{"formula": "Mo6CoNiB6", "sg": "C2/m", "xc": "PW91", "remark": "doubtful: it includes the strain energy of another functional's geometry", "mixing enthalpy with respect to Cmcm Mo3CoB3 and Cmcm Mo3NiB3 [meV per atom]": -2.388}